Relaxed structures from a DFT study of these cases:
- MoF6 adsorbed on GaN(0001), with OH on three in four of the top Ga atoms and H2O on the rest
- the reaction O-H* + MoF6 → O-MoF5* + HF on GaN(0001), with OH on three in four of the top Ga atoms and H2O on the rest
- the reaction MoF6 → MoF5* + F* on GaN(0001), with OH on three in four of the top Ga atoms and H2O on the rest

They can include metastable forms and reference structures, such as a clean host or a free molecule. Learned potentials proposed many of the starting structures, and made any amorphous part.

A slab (Ga48H24N48O12), relaxed in r2SCAN+rVV10 with the first 57 atoms held:
132
Lattice="11.0056 0 0 -5.5028 9.5311 0 0 0 30" pbc="T T F"
H 1.828 0.011 6
H -0.904 1.588 6.001
H 1.827 3.166 6.001
H 7.331 3.188 6
H 4.599 4.765 6.001
H 7.33 6.343 6
H 1.828 6.365 6.001
H -0.904 7.942 6.001
H 1.828 9.52 6.001
N 7.339 0.003 7.021
N 4.586 1.588 6.954
N 10.085 1.588 7.021
N 1.836 3.18 7.021
N 7.339 3.174 7.02
N -0.917 4.766 6.954
N 4.582 4.765 7.021
N -3.667 6.357 7.02
N 1.836 6.351 7.021
N -0.921 7.942 7.021
N 4.586 7.942 6.954
N -3.667 9.528 7.02
Ga 3.708 0.068 7.604
Ga 0.917 1.588 7.64
Ga 6.341 1.589 7.604
Ga 3.708 3.109 7.604
Ga -1.795 3.245 7.604
Ga 0.839 4.766 7.604
Ga 6.42 4.765 7.64
Ga -1.795 6.286 7.604
Ga 3.708 6.422 7.604
Ga 0.917 7.942 7.64
Ga 6.342 7.943 7.604
Ga 3.708 9.463 7.604
N 3.668 0 9.56
N 9.171 0 9.56
N 0.917 1.588 9.56
N 6.42 1.588 9.56
N -1.834 3.177 9.56
N 3.668 3.177 9.56
N 0.917 4.766 9.56
N 6.42 4.766 9.56
N -1.834 6.354 9.56
N 3.668 6.354 9.56
N -4.586 7.943 9.56
N 0.917 7.943 9.56
Ga 1.834 0 10.198
Ga 7.337 0 10.198
Ga -0.917 1.588 10.198
Ga 4.586 1.588 10.198
Ga 1.834 3.177 10.198
Ga 7.337 3.177 10.198
Ga -0.917 4.766 10.198
Ga 4.586 4.766 10.198
Ga -3.668 6.354 10.198
Ga 1.834 6.354 10.198
Ga -0.917 7.943 10.198
Ga 4.586 7.943 10.198
N -0.91 1.599 12.132
N 1.835 3.173 12.144
N 7.338 3.167 12.147
N -0.919 4.777 12.143
N 4.591 4.769 12.147
N 7.334 6.342 12.137
N 1.831 6.351 12.141
N -0.914 7.938 12.142
N 4.579 7.954 12.133
N -3.662 9.526 12.128
N 1.822 9.527 12.148
N 4.589 1.594 12.151
Ga 9.165 0.02 12.771
Ga 0.922 1.573 12.778
Ga 6.418 1.585 12.82
Ga -1.827 3.188 12.792
Ga 3.67 3.18 12.785
Ga 0.91 4.763 12.79
Ga 6.43 4.753 12.797
Ga -1.842 6.359 12.807
Ga 3.666 6.366 12.77
Ga 0.914 7.933 12.807
Ga 6.419 7.938 12.762
Ga -1.83 9.528 12.786
N 9.17 0.04 14.707
N 0.94 1.558 14.71
N -1.815 3.195 14.724
N 6.428 4.733 14.743
N 0.915 4.751 14.738
N 3.678 6.384 14.718
N 6.408 7.938 14.689
N -1.827 9.53 14.716
N 6.414 1.573 14.789
N 3.668 3.199 14.751
N -1.865 6.365 14.755
N 0.919 7.912 14.752
Ga 1.822 3.16 15.304
Ga 4.597 4.788 15.299
Ga 4.593 7.983 15.275
Ga -0.893 1.617 15.36
Ga 4.566 1.584 15.387
Ga 7.374 3.158 15.412
Ga -0.923 4.782 15.408
Ga 1.847 6.329 15.391
Ga 7.305 6.349 15.385
Ga -0.926 7.945 15.393
Ga -3.652 9.499 15.367
Ga 1.843 9.506 15.378
O -0.586 1.68 17.178
O 4.252 1.711 17.203
O 1.849 2.846 17.223
O 7.757 3.159 17.198
O -0.717 5.037 17.209
O 4.638 5.047 17.212
O 2.172 6.082 17.188
O 6.861 6.321 17.182
O -0.928 8.173 17.221
O 4.445 8.239 17.209
O -3.756 9.224 17.185
O 2.148 9.266 17.195
H 3.486 8.658 17.346
H 1.012 2.337 17.439
H 2.675 2.306 17.424
H 5.466 5.634 17.385
H 3.778 5.501 17.451
H -4.101 7.237 17.504
H 5.098 8.903 17.509
H -2.869 9.013 17.516
H 4.451 0.873 17.642
H 9.649 2.088 17.603
H 1.428 5.622 17.606
H -0.889 7.298 17.635
H 1.441 8.744 17.6
H -1.49 4.692 17.677
H 6.996 3.025 17.772

A slab (Ga48H24N48O12), relaxed in r2SCAN+rVV10 with the first 57 atoms held:
132
Lattice="11.0056 0 0 -5.5028 9.5311 0 0 0 30" pbc="T T F"
H 1.828 0.011 6
H -0.904 1.588 6.001
H 1.827 3.166 6.001
H 7.331 3.188 6
H 4.599 4.765 6.001
H 7.33 6.343 6
H 1.828 6.365 6.001
H -0.904 7.942 6.001
H 1.828 9.52 6.001
N 7.339 0.003 7.021
N 4.586 1.588 6.954
N 10.085 1.588 7.021
N 1.836 3.18 7.021
N 7.339 3.174 7.02
N -0.917 4.766 6.954
N 4.582 4.765 7.021
N -3.667 6.357 7.02
N 1.836 6.351 7.021
N -0.921 7.942 7.021
N 4.586 7.942 6.954
N -3.667 9.528 7.02
Ga 3.708 0.068 7.604
Ga 0.917 1.588 7.64
Ga 6.341 1.589 7.604
Ga 3.708 3.109 7.604
Ga -1.795 3.245 7.604
Ga 0.839 4.766 7.604
Ga 6.42 4.765 7.64
Ga -1.795 6.286 7.604
Ga 3.708 6.422 7.604
Ga 0.917 7.942 7.64
Ga 6.342 7.943 7.604
Ga 3.708 9.463 7.604
N 3.668 0 9.56
N 9.171 0 9.56
N 0.917 1.588 9.56
N 6.42 1.588 9.56
N -1.834 3.177 9.56
N 3.668 3.177 9.56
N 0.917 4.766 9.56
N 6.42 4.766 9.56
N -1.834 6.354 9.56
N 3.668 6.354 9.56
N -4.586 7.943 9.56
N 0.917 7.943 9.56
Ga 1.834 0 10.198
Ga 7.337 0 10.198
Ga -0.917 1.588 10.198
Ga 4.586 1.588 10.198
Ga 1.834 3.177 10.198
Ga 7.337 3.177 10.198
Ga -0.917 4.766 10.198
Ga 4.586 4.766 10.198
Ga -3.668 6.354 10.198
Ga 1.834 6.354 10.198
Ga -0.917 7.943 10.198
Ga 4.586 7.943 10.198
N -0.919 1.592 12.127
N 4.588 1.587 12.144
N 1.829 3.172 12.133
N 7.33 3.181 12.146
N -0.918 4.77 12.137
N 1.843 6.355 12.137
N -0.918 7.94 12.141
N 4.594 7.946 12.143
N -3.662 9.525 12.144
N 1.821 9.529 12.133
N 4.593 4.769 12.152
N 7.335 6.352 12.155
Ga 9.16 0.006 12.763
Ga 0.911 1.577 12.772
Ga 6.42 1.588 12.804
Ga -1.835 3.181 12.781
Ga 3.665 3.171 12.766
Ga 0.915 4.77 12.771
Ga 6.428 4.766 12.818
Ga -1.832 6.353 12.805
Ga 3.674 6.365 12.787
Ga -4.581 7.944 12.808
Ga 0.915 7.936 12.79
Ga -1.826 9.53 12.804
N 9.151 0.013 14.682
N 0.908 1.576 14.703
N -1.834 3.182 14.71
N 3.65 3.177 14.712
N 0.925 4.768 14.707
N -1.832 6.341 14.749
N 0.921 7.918 14.716
N 3.685 0 14.752
N 6.418 1.584 14.753
N 6.419 4.759 14.787
N 3.689 6.376 14.751
N -4.584 7.952 14.773
Ga 10.076 1.594 15.339
Ga 1.813 3.168 15.275
Ga 4.574 4.764 15.301
Ga 4.58 7.987 15.332
Ga 1.849 0.013 15.387
Ga 4.586 1.592 15.392
Ga 7.36 3.155 15.404
Ga -0.905 4.755 15.369
Ga -3.658 6.357 15.432
Ga 1.837 6.352 15.375
Ga -0.902 7.925 15.398
Ga 1.827 9.51 15.37
O 1.88 0.346 17.193
O 10.083 1.393 17.179
O 4.618 2.018 17.195
O 1.538 3.051 17.204
O 7.631 3.181 17.221
O -0.596 4.507 17.183
O 4.306 4.64 17.22
O 2.153 6.075 17.172
O -3.541 6.594 17.236
O -0.647 7.943 17.205
O 4.359 8.347 17.231
O 1.948 9.266 17.19
H 4.589 9.344 17.343
H 1.445 2.092 17.447
H 0.647 3.533 17.363
H 4.269 3.657 17.431
H 3.423 5.104 17.416
H 3.357 8.431 17.377
H 9.243 1.748 17.517
H 1.131 8.848 17.514
H -1.398 4.178 17.615
H 4.16 1.352 17.722
H 6.905 2.735 17.677
H 7.295 5.784 17.728
H 1.336 6.026 17.685
H -1.394 7.528 17.655
H -3.7 9.081 17.731

A slab (F5Ga48H23MoN48O12), relaxed in r2SCAN+rVV10 with the first 57 atoms held:
137
Lattice="11.0056 0 0 -5.5028 9.5311 0 0 0 30" pbc="T T F"
H 1.828 0.011 6
H -0.904 1.588 6.001
H 1.827 3.166 6.001
H 7.331 3.188 6
H 4.599 4.765 6.001
H 7.33 6.343 6
H 1.828 6.365 6.001
H -0.904 7.942 6.001
H 1.828 9.52 6.001
N 7.339 0.003 7.021
N 4.586 1.588 6.954
N 10.085 1.588 7.021
N 1.836 3.18 7.021
N 7.339 3.174 7.02
N -0.917 4.766 6.954
N 4.582 4.765 7.021
N -3.667 6.357 7.02
N 1.836 6.351 7.021
N -0.921 7.942 7.021
N 4.586 7.942 6.954
N -3.667 9.528 7.02
Ga 3.708 0.068 7.604
Ga 0.917 1.588 7.64
Ga 6.341 1.589 7.604
Ga 3.708 3.109 7.604
Ga -1.795 3.245 7.604
Ga 0.839 4.766 7.604
Ga 6.42 4.765 7.64
Ga -1.795 6.286 7.604
Ga 3.708 6.422 7.604
Ga 0.917 7.942 7.64
Ga 6.342 7.943 7.604
Ga 3.708 9.463 7.604
N 3.668 0 9.56
N 9.171 0 9.56
N 0.917 1.588 9.56
N 6.42 1.588 9.56
N -1.834 3.177 9.56
N 3.668 3.177 9.56
N 0.917 4.766 9.56
N 6.42 4.766 9.56
N -1.834 6.354 9.56
N 3.668 6.354 9.56
N -4.586 7.943 9.56
N 0.917 7.943 9.56
Ga 1.834 0 10.198
Ga 7.337 0 10.198
Ga -0.917 1.588 10.198
Ga 4.586 1.588 10.198
Ga 1.834 3.177 10.198
Ga 7.337 3.177 10.198
Ga -0.917 4.766 10.198
Ga 4.586 4.766 10.198
Ga -3.668 6.354 10.198
Ga 1.834 6.354 10.198
Ga -0.917 7.943 10.198
Ga 4.586 7.943 10.198
N 1.838 0.001 12.14
N 7.331 0.008 12.138
N -0.914 1.598 12.129
N 1.836 3.172 12.147
N 7.325 3.175 12.147
N -0.917 4.766 12.134
N -3.663 6.344 12.136
N 1.835 6.36 12.132
N -0.916 7.946 12.142
N 4.589 7.944 12.132
N 4.584 1.584 12.166
N 4.587 4.759 12.151
Ga 9.173 0.011 12.761
Ga 0.91 1.58 12.792
Ga 6.419 1.588 12.818
Ga 3.667 3.172 12.797
Ga 9.164 3.182 12.785
Ga 0.914 4.772 12.772
Ga 6.426 4.769 12.805
Ga -1.828 6.352 12.795
Ga 3.669 6.36 12.769
Ga -4.577 7.935 12.772
Ga 0.92 7.947 12.787
Ga -1.839 9.52 12.813
N 9.182 0.011 14.681
N 0.905 1.58 14.731
N 9.152 3.186 14.712
N 0.923 4.778 14.707
N -1.822 6.347 14.73
N 3.678 6.365 14.715
N -4.576 7.927 14.701
N 0.933 7.946 14.712
N 6.411 1.576 14.798
N 3.661 3.173 14.787
N 6.416 4.773 14.751
N -1.847 9.509 14.779
Ga 1.797 3.177 15.31
Ga 4.595 4.785 15.325
Ga 4.603 7.958 15.268
Ga 4.572 1.561 15.366
Ga 10.066 1.6 15.383
Ga 7.34 3.188 15.417
Ga -0.919 4.76 15.357
Ga -3.653 6.36 15.405
Ga 1.835 6.369 15.354
Ga -0.889 7.909 15.409
Ga -3.699 9.516 15.392
Ga 1.866 9.503 15.371
O 9.997 1.713 17.2
O 1.443 3.226 17.192
O 7.203 3.502 17.208
O -0.621 4.603 17.188
O 4.367 5.05 17.203
O 2.169 6.232 17.156
O -3.52 6.625 17.197
O -0.467 7.892 17.174
O 4.63 8.202 17.187
O 2.285 9.436 17.167
O -4.021 9.522 17.203
O 4.345 1.56 17.279
H 0.547 3.818 17.303
H 3.452 5.484 17.411
H 3.761 8.65 17.412
H 5.409 8.805 17.392
H 9.222 1.233 17.525
H 1.255 2.353 17.584
H -1.308 4.045 17.582
H -3.567 8.781 17.633
H 7.423 5.793 17.683
H 1.388 6.35 17.711
H -1.19 7.582 17.732
H 1.543 9.169 17.726
H 7.352 2.735 17.771
H 4.652 4.415 17.892
F 6.115 0.961 19.079
Mo 4.33 1.496 19.057
F 4.84 3.321 19.133
F -1.77 9.292 19.2
F 2.588 2.047 19.299
F 4.54 1.55 20.905

A slab (F5Ga48H23MoN48O12), relaxed in r2SCAN+rVV10 with the first 57 atoms held:
137
Lattice="11.0056 0 0 -5.5028 9.5311 0 0 0 30" pbc="T T F"
H 1.828 0.011 6
H -0.904 1.588 6.001
H 1.827 3.166 6.001
H 7.331 3.188 6
H 4.599 4.765 6.001
H 7.33 6.343 6
H 1.828 6.365 6.001
H -0.904 7.942 6.001
H 1.828 9.52 6.001
N 7.339 0.003 7.021
N 4.586 1.588 6.954
N 10.085 1.588 7.021
N 1.836 3.18 7.021
N 7.339 3.174 7.02
N -0.917 4.766 6.954
N 4.582 4.765 7.021
N -3.667 6.357 7.02
N 1.836 6.351 7.021
N -0.921 7.942 7.021
N 4.586 7.942 6.954
N -3.667 9.528 7.02
Ga 3.708 0.068 7.604
Ga 0.917 1.588 7.64
Ga 6.341 1.589 7.604
Ga 3.708 3.109 7.604
Ga -1.795 3.245 7.604
Ga 0.839 4.766 7.604
Ga 6.42 4.765 7.64
Ga -1.795 6.286 7.604
Ga 3.708 6.422 7.604
Ga 0.917 7.942 7.64
Ga 6.342 7.943 7.604
Ga 3.708 9.463 7.604
N 3.668 0 9.56
N 9.171 0 9.56
N 0.917 1.588 9.56
N 6.42 1.588 9.56
N -1.834 3.177 9.56
N 3.668 3.177 9.56
N 0.917 4.766 9.56
N 6.42 4.766 9.56
N -1.834 6.354 9.56
N 3.668 6.354 9.56
N -4.586 7.943 9.56
N 0.917 7.943 9.56
Ga 1.834 0 10.198
Ga 7.337 0 10.198
Ga -0.917 1.588 10.198
Ga 4.586 1.588 10.198
Ga 1.834 3.177 10.198
Ga 7.337 3.177 10.198
Ga -0.917 4.766 10.198
Ga 4.586 4.766 10.198
Ga -3.668 6.354 10.198
Ga 1.834 6.354 10.198
Ga -0.917 7.943 10.198
Ga 4.586 7.943 10.198
N -0.91 1.595 12.13
N 1.838 3.173 12.14
N 7.335 3.167 12.142
N -0.917 4.781 12.132
N 4.589 4.762 12.15
N 7.334 6.341 12.135
N 1.83 6.354 12.134
N -0.916 7.95 12.15
N 4.583 7.949 12.132
N -3.659 9.526 12.135
N 1.822 9.527 12.145
N 4.586 1.591 12.167
Ga 9.164 0.011 12.76
Ga 0.926 1.579 12.777
Ga 6.423 1.583 12.816
Ga -1.826 3.195 12.767
Ga 3.662 3.179 12.804
Ga 0.913 4.764 12.787
Ga 6.429 4.753 12.795
Ga -1.838 6.362 12.8
Ga 3.663 6.361 12.765
Ga -4.583 7.937 12.766
Ga 0.915 7.932 12.813
Ga -1.835 9.529 12.817
N 9.168 0.024 14.699
N 0.926 1.568 14.704
N -1.811 3.199 14.691
N 6.432 4.732 14.742
N 0.915 4.757 14.713
N -1.857 6.367 14.736
N 3.675 6.372 14.706
N 6.413 7.93 14.692
N 3.658 0.011 14.786
N 6.426 1.576 14.791
N 3.658 3.194 14.787
N 0.923 7.915 14.752
Ga -0.906 1.605 15.264
Ga 4.598 4.792 15.303
Ga 4.588 7.961 15.269
Ga 4.583 1.594 15.358
Ga 1.796 3.172 15.389
Ga 7.388 3.168 15.394
Ga -0.908 4.79 15.388
Ga 1.844 6.323 15.392
Ga 7.325 6.348 15.373
Ga -0.92 7.931 15.431
Ga -3.694 9.509 15.395
Ga 1.843 9.494 15.402
O -0.88 1.798 17.183
O 1.526 2.762 17.16
O 7.903 3.165 17.157
O -0.717 5.011 17.193
O 4.755 5.046 17.202
O 2.215 5.956 17.156
O 6.982 6.264 17.188
O -0.847 8.084 17.23
O 4.51 8.168 17.187
O -4.098 9.183 17.164
O 2.235 9.336 17.188
O 4.621 1.718 17.267
H -0.015 2.283 17.396
H 9.307 2.348 17.407
H 5.604 5.617 17.38
H 3.632 8.662 17.389
H 5.325 8.702 17.428
H 3.921 5.475 17.523
H -1.556 4.823 17.636
H 1.41 5.72 17.638
H -3.905 7.148 17.572
H -0.816 7.202 17.627
H 1.492 9.054 17.738
H 1.862 0.206 17.81
H 1.908 3.371 17.803
H 7.23 3.148 17.852
Mo 4.568 1.803 19.042
F 3.067 0.713 19.144
F 6.017 2.984 19.145
F 3.457 3.302 19.073
F 5.738 0.395 19.265
F 4.494 1.87 20.901

A slab (F6Ga48H24MoN48O12), relaxed in r2SCAN+rVV10 with the first 57 atoms held:
139
Lattice="11.0056 0 0 -5.5028 9.5311 0 0 0 30" pbc="T T F"
H 1.828 0.011 6
H -0.904 1.588 6.001
H 1.827 3.166 6.001
H 7.331 3.188 6
H 4.599 4.765 6.001
H 7.33 6.343 6
H 1.828 6.365 6.001
H -0.904 7.942 6.001
H 1.828 9.52 6.001
N 7.339 0.003 7.021
N 4.586 1.588 6.954
N 10.085 1.588 7.021
N 1.836 3.18 7.021
N 7.339 3.174 7.02
N -0.917 4.766 6.954
N 4.582 4.765 7.021
N -3.667 6.357 7.02
N 1.836 6.351 7.021
N -0.921 7.942 7.021
N 4.586 7.942 6.954
N -3.667 9.528 7.02
Ga 3.708 0.068 7.604
Ga 0.917 1.588 7.64
Ga 6.341 1.589 7.604
Ga 3.708 3.109 7.604
Ga -1.795 3.245 7.604
Ga 0.839 4.766 7.604
Ga 6.42 4.765 7.64
Ga -1.795 6.286 7.604
Ga 3.708 6.422 7.604
Ga 0.917 7.942 7.64
Ga 6.342 7.943 7.604
Ga 3.708 9.463 7.604
N 3.668 0 9.56
N 9.171 0 9.56
N 0.917 1.588 9.56
N 6.42 1.588 9.56
N -1.834 3.177 9.56
N 3.668 3.177 9.56
N 0.917 4.766 9.56
N 6.42 4.766 9.56
N -1.834 6.354 9.56
N 3.668 6.354 9.56
N -4.586 7.943 9.56
N 0.917 7.943 9.56
Ga 1.834 0 10.198
Ga 7.337 0 10.198
Ga -0.917 1.588 10.198
Ga 4.586 1.588 10.198
Ga 1.834 3.177 10.198
Ga 7.337 3.177 10.198
Ga -0.917 4.766 10.198
Ga 4.586 4.766 10.198
Ga -3.668 6.354 10.198
Ga 1.834 6.354 10.198
Ga -0.917 7.943 10.198
Ga 4.586 7.943 10.198
N -0.908 1.594 12.126
N 1.829 3.182 12.144
N 7.332 3.164 12.144
N 4.59 4.768 12.136
N 7.338 6.341 12.135
N 1.827 6.355 12.146
N 4.585 7.949 12.127
N -3.661 9.528 12.13
N 1.825 9.53 12.147
N 4.586 1.592 12.153
N -0.919 4.772 12.151
N -0.91 7.943 12.156
Ga 3.668 0.005 12.796
Ga 9.173 0.013 12.768
Ga 0.921 1.579 12.78
Ga 6.415 1.582 12.824
Ga 3.666 3.183 12.782
Ga 9.171 3.172 12.781
Ga 0.913 4.77 12.803
Ga 6.425 4.754 12.79
Ga -1.844 6.357 12.795
Ga 3.669 6.363 12.765
Ga -4.583 7.936 12.764
Ga 0.927 7.942 12.816
N 3.671 0.007 14.747
N 9.188 0.022 14.689
N 0.939 1.57 14.703
N -1.832 3.171 14.713
N 3.655 3.206 14.731
N 6.421 4.741 14.727
N 3.677 6.375 14.697
N 6.424 7.929 14.684
N 6.409 1.575 14.795
N 0.908 4.773 14.777
N -1.854 6.362 14.76
N 0.934 7.94 14.777
Ga 1.821 3.164 15.324
Ga -0.938 4.761 15.332
Ga 4.59 4.784 15.302
Ga -0.914 7.951 15.326
Ga 4.6 7.964 15.278
Ga 7.382 0.003 15.419
Ga -0.892 1.59 15.37
Ga 4.565 1.609 15.409
Ga 7.35 3.167 15.39
Ga 1.865 6.363 15.425
Ga 7.303 6.353 15.4
Ga -3.669 9.506 15.382
O -3.954 9.148 17.144
O -0.548 1.698 17.161
O 4.196 1.891 17.174
O 1.84 2.885 17.221
O 7.709 3.189 17.202
O -1.189 4.601 17.203
O 4.615 5.043 17.199
O 2.269 6.088 17.178
O 6.927 6.106 17.172
O -0.882 7.928 17.192
O 4.648 8.181 17.186
O 2.396 9.447 17.166
H 2.72 2.414 17.438
H -2.068 4.11 17.389
H 3.755 5.538 17.426
H 5.457 5.584 17.4
H 3.825 8.73 17.413
H 5.512 8.662 17.407
H 1.021 2.364 17.468
H 9.66 1.858 17.681
H 4.609 1.325 17.849
H 6.971 3.43 17.773
H -3.675 6.719 17.806
H -3.323 9.397 17.84
H -0.939 5.234 17.942
H 1.809 6.581 17.878
H 1.718 9.45 17.861
F 5.646 0.224 18.771
F 1.092 7.698 19.012
Mo -0.802 8.041 18.983
F -0.523 6.096 19.081
F -2.093 9.467 19.072
F -2.517 7.22 19.152
F -0.675 8.149 20.818

A slab (Ga48H24N48O12), relaxed in r2SCAN+rVV10 with the first 57 atoms held:
132
Lattice="11.0056 0 0 -5.5028 9.5311 0 0 0 30" pbc="T T F"
H 1.828 0.011 6
H -0.904 1.588 6.001
H 1.827 3.166 6.001
H 7.331 3.188 6
H 4.599 4.765 6.001
H 7.33 6.343 6
H 1.828 6.365 6.001
H -0.904 7.942 6.001
H 1.828 9.52 6.001
N 7.339 0.003 7.021
N 4.586 1.588 6.954
N 10.085 1.588 7.021
N 1.836 3.18 7.021
N 7.339 3.174 7.02
N -0.917 4.766 6.954
N 4.582 4.765 7.021
N -3.667 6.357 7.02
N 1.836 6.351 7.021
N -0.921 7.942 7.021
N 4.586 7.942 6.954
N -3.667 9.528 7.02
Ga 3.708 0.068 7.604
Ga 0.917 1.588 7.64
Ga 6.341 1.589 7.604
Ga 3.708 3.109 7.604
Ga -1.795 3.245 7.604
Ga 0.839 4.766 7.604
Ga 6.42 4.765 7.64
Ga -1.795 6.286 7.604
Ga 3.708 6.422 7.604
Ga 0.917 7.942 7.64
Ga 6.342 7.943 7.604
Ga 3.708 9.463 7.604
N 3.668 0 9.56
N 9.171 0 9.56
N 0.917 1.588 9.56
N 6.42 1.588 9.56
N -1.834 3.177 9.56
N 3.668 3.177 9.56
N 0.917 4.766 9.56
N 6.42 4.766 9.56
N -1.834 6.354 9.56
N 3.668 6.354 9.56
N -4.586 7.943 9.56
N 0.917 7.943 9.56
Ga 1.834 0 10.198
Ga 7.337 0 10.198
Ga -0.917 1.588 10.198
Ga 4.586 1.588 10.198
Ga 1.834 3.177 10.198
Ga 7.337 3.177 10.198
Ga -0.917 4.766 10.198
Ga 4.586 4.766 10.198
Ga -3.668 6.354 10.198
Ga 1.834 6.354 10.198
Ga -0.917 7.943 10.198
Ga 4.586 7.943 10.198
N -0.911 1.599 12.132
N 1.835 3.173 12.144
N 7.338 3.166 12.147
N -0.919 4.777 12.143
N 4.591 4.769 12.147
N 7.334 6.342 12.137
N 1.831 6.352 12.141
N -0.914 7.938 12.142
N 4.579 7.954 12.133
N -3.662 9.526 12.128
N 1.822 9.527 12.148
N 4.589 1.594 12.151
Ga 9.165 0.02 12.771
Ga 0.922 1.573 12.777
Ga 6.419 1.584 12.82
Ga -1.827 3.188 12.792
Ga 3.67 3.18 12.786
Ga 0.91 4.764 12.79
Ga 6.43 4.753 12.797
Ga -1.842 6.359 12.806
Ga 3.666 6.366 12.77
Ga 0.914 7.933 12.808
Ga 6.42 7.938 12.762
Ga -1.83 9.528 12.786
N 9.17 0.04 14.706
N 0.939 1.559 14.709
N -1.815 3.195 14.724
N 6.427 4.733 14.742
N 0.916 4.751 14.738
N 3.679 6.385 14.718
N 6.409 7.937 14.689
N -1.827 9.53 14.717
N 6.415 1.572 14.789
N 3.668 3.199 14.753
N -1.865 6.364 14.754
N 0.918 7.912 14.755
Ga 1.822 3.16 15.303
Ga 4.597 4.788 15.299
Ga 4.594 7.983 15.275
Ga -0.894 1.617 15.359
Ga 4.567 1.584 15.389
Ga 7.374 3.158 15.412
Ga -0.922 4.781 15.408
Ga 1.848 6.329 15.391
Ga 7.305 6.348 15.383
Ga -0.928 7.944 15.392
Ga -3.653 9.5 15.366
Ga 1.844 9.505 15.38
O -0.588 1.682 17.176
O 4.255 1.703 17.205
O 1.849 2.845 17.223
O 7.758 3.157 17.197
O -0.713 5.037 17.208
O 4.64 5.049 17.212
O 2.174 6.082 17.189
O 6.867 6.32 17.182
O -0.942 8.172 17.221
O 4.456 8.243 17.208
O -3.768 9.237 17.186
O 2.156 9.268 17.196
H 3.501 8.665 17.348
H 1.01 2.337 17.439
H 2.673 2.304 17.427
H 5.467 5.636 17.386
H 3.779 5.503 17.452
H -4.095 7.235 17.506
H 5.118 8.899 17.505
H -2.881 9.029 17.52
H 4.456 0.863 17.64
H 9.644 2.083 17.603
H 1.43 5.622 17.606
H -0.895 7.299 17.638
H 1.455 8.745 17.606
H -1.483 4.69 17.679
H 6.997 3.028 17.773

A slab (Ga48H24N48O12), relaxed in r2SCAN+rVV10 with the first 57 atoms held:
132
Lattice="11.0056 0 0 -5.5028 9.5311 0 0 0 30" pbc="T T F"
H 1.828 0.011 6
H -0.904 1.588 6.001
H 1.827 3.166 6.001
H 7.331 3.188 6
H 4.599 4.765 6.001
H 7.33 6.343 6
H 1.828 6.365 6.001
H -0.904 7.942 6.001
H 1.828 9.52 6.001
N 7.339 0.003 7.021
N 4.586 1.588 6.954
N 10.085 1.588 7.021
N 1.836 3.18 7.021
N 7.339 3.174 7.02
N -0.917 4.766 6.954
N 4.582 4.765 7.021
N -3.667 6.357 7.02
N 1.836 6.351 7.021
N -0.921 7.942 7.021
N 4.586 7.942 6.954
N -3.667 9.528 7.02
Ga 3.708 0.068 7.604
Ga 0.917 1.588 7.64
Ga 6.341 1.589 7.604
Ga 3.708 3.109 7.604
Ga -1.795 3.245 7.604
Ga 0.839 4.766 7.604
Ga 6.42 4.765 7.64
Ga -1.795 6.286 7.604
Ga 3.708 6.422 7.604
Ga 0.917 7.942 7.64
Ga 6.342 7.943 7.604
Ga 3.708 9.463 7.604
N 3.668 0 9.56
N 9.171 0 9.56
N 0.917 1.588 9.56
N 6.42 1.588 9.56
N -1.834 3.177 9.56
N 3.668 3.177 9.56
N 0.917 4.766 9.56
N 6.42 4.766 9.56
N -1.834 6.354 9.56
N 3.668 6.354 9.56
N -4.586 7.943 9.56
N 0.917 7.943 9.56
Ga 1.834 0 10.198
Ga 7.337 0 10.198
Ga -0.917 1.588 10.198
Ga 4.586 1.588 10.198
Ga 1.834 3.177 10.198
Ga 7.337 3.177 10.198
Ga -0.917 4.766 10.198
Ga 4.586 4.766 10.198
Ga -3.668 6.354 10.198
Ga 1.834 6.354 10.198
Ga -0.917 7.943 10.198
Ga 4.586 7.943 10.198
N -0.919 1.591 12.127
N 4.588 1.586 12.144
N 1.829 3.172 12.133
N 7.33 3.181 12.147
N -0.919 4.77 12.137
N 1.843 6.355 12.136
N -0.918 7.939 12.142
N 4.593 7.946 12.144
N -3.662 9.526 12.143
N 1.821 9.53 12.133
N 4.594 4.769 12.152
N 7.335 6.352 12.155
Ga 9.159 0.005 12.762
Ga 0.911 1.577 12.772
Ga 6.42 1.588 12.805
Ga -1.835 3.18 12.781
Ga 3.665 3.171 12.766
Ga 0.914 4.77 12.771
Ga 6.428 4.766 12.818
Ga -1.833 6.352 12.806
Ga 3.674 6.364 12.786
Ga -4.58 7.945 12.807
Ga 0.915 7.936 12.79
Ga -1.825 9.529 12.803
N 9.151 0.013 14.682
N 0.907 1.577 14.702
N -1.834 3.181 14.711
N 3.65 3.177 14.711
N 0.924 4.768 14.708
N 0.921 7.918 14.717
N 6.417 1.583 14.756
N 6.419 4.76 14.788
N -1.833 6.341 14.751
N 3.689 6.376 14.751
N -4.584 7.953 14.769
N -1.818 9.53 14.75
Ga 10.076 1.593 15.339
Ga 1.812 3.169 15.274
Ga 4.574 4.763 15.302
Ga 4.581 7.986 15.329
Ga 1.849 0.013 15.386
Ga 4.584 1.591 15.391
Ga 7.36 3.155 15.405
Ga -0.906 4.754 15.369
Ga -3.659 6.36 15.432
Ga 1.837 6.351 15.374
Ga -0.902 7.925 15.399
Ga 1.828 9.509 15.372
O 1.891 0.345 17.193
O 10.087 1.391 17.179
O 4.607 2.008 17.196
O 1.539 3.042 17.203
O 7.629 3.176 17.221
O -0.598 4.506 17.184
O 4.306 4.635 17.22
O 2.161 6.071 17.171
O -3.553 6.624 17.233
O -0.643 7.948 17.204
O 4.37 8.34 17.231
O 1.956 9.259 17.191
H 4.604 9.334 17.344
H 1.449 2.081 17.44
H 0.648 3.522 17.364
H 4.266 3.652 17.429
H 3.423 5.102 17.414
H 3.368 8.428 17.377
H 9.243 1.732 17.519
H 1.143 8.835 17.514
H -1.397 4.169 17.613
H 4.129 1.347 17.712
H 6.902 2.739 17.682
H 7.285 5.824 17.741
H 1.348 6.008 17.688
H -1.39 7.537 17.658
H -3.71 9.077 17.724
